Simulation summary

compound, case, method, remark, ΔG⦵ at 25 °C [kJ/mol]
"aqueous conversion of [Ni(C6H18N4)(H2O)2]²⁺ (octahedral, triplet, ligand bound by 4 amine N) to [Ni(C6H18N4)]²⁺ (square planar, singlet, ligand bound by 4 amine N)", "balanced by liquid water; ligand, in any protonation state: triethylenetetramine", PBE0-D3(BJ)/SMD//B3LYP-D4 with no outer waters, not checked against measurements, 22.3